{"compound": "4H-SiC", "system": "Zr on the C site (ZrC), 4H phase, Zr displaced from the quasi-cubic C site on relaxation, +2 charge state, 1×10²⁰ defects per cm³, without phonon-electron scattering", "method": "r2SCAN + T-matrix and Boltzmann transport", "remark": "this method missed its lab check on dopants that give free carriers; the defect's scattering is probably a little low", "average inverse relaxation time for phonon-defect scattering at 2 THz [ns⁻¹]": 3.0, "average inverse relaxation time for phonon-defect scattering at 3 THz [ns⁻¹]": 160, "average inverse relaxation time for phonon-defect scattering at 4 THz [ns⁻¹]": 55, "average inverse relaxation time for phonon-defect scattering at 6 THz [ns⁻¹]": 200, "average inverse relaxation time for phonon-defect scattering at 8 THz [ns⁻¹]": 220, "average inverse relaxation time for phonon-defect scattering at 12 THz [ns⁻¹]": 240}
{"compound": "monoclinic Ga₂O₃", "system": "Fe on the Ga site (FeGa), Ga_oct site, q = 0, total spin moment 5 μB per defect, 1×10²⁰ defects cm⁻³", "method": "HSE06 (partly with r2SCAN force constants) + T-matrix and Boltzmann transport", "remark": "the same calculation in r2SCAN missed its lab check; leaves out scattering by the defect's spin or reorientation; the change in the bonds probably reaches beyond the atoms calculated; the longest shear waves are probably too slow", "average inverse relaxation time for phonon-defect scattering at 1 THz [ns⁻¹]": 0.013}